Computed values

Calculations on a complex of Cl incorporated on the O sublattice and the O vacancy in m-ZrO2 (charge -2, spin 1/2, on the O site with 4 Zr at a mean 2.21 Å and the O site with 3 Zr at a mean 2.09 Å, about C1 symmetry, nucleus: Zr with 6 O at 2.06 to 2.26 Å, 3.47 Å from the atom with the most spin) with PBEsol on HSE06 geometries (remark: hardly checked against measurements for such a metal; the orbital term is left out, and may be large; the isotropic part lacks core polarization) yield a ⁹¹Zr anisotropic hyperfine coupling constant b (A∥ = a + 2b) of -3.10 MHz.
Calculations on Cu incorporated on the Hf sublattice in ordered Hf0.5Zr0.5O2 (Pc, monoclinic) (polar orthorhombic phase, Hf and Zr in alternate (001) planes, charge +2, spin 3/2, about C1 symmetry, nucleus: Zr with 7 O at 2.02 to 2.27 Å, 4.8 Å from the atom with the most spin) with DD-PBE0 on HSE06 geometries (remark: hardly checked against measurements for such a metal; a lower, rearranged state exists; the isotropic part lacks core polarization) yield a ⁹¹Zr anisotropic hyperfine coupling constant b (A∥ = a + 2b) of -0.14 MHz.
Calculations on the Zr vacancy in ZrSiO4 (I41/amd, tetragonal) (charge -3, spin 1/2, about Cs symmetry, nucleus: Zr with 8 O at 1.97 to 2.38 Å, 2.37 Å from the atom with the most spin) with HSE06 hybrid DFT (remark: this charge is never the stable one; the state is in doubt; the isotropic part lacks core polarization) yield a ⁹¹Zr anisotropic hyperfine coupling constant b (A∥ = a + 2b) of 0.34 MHz.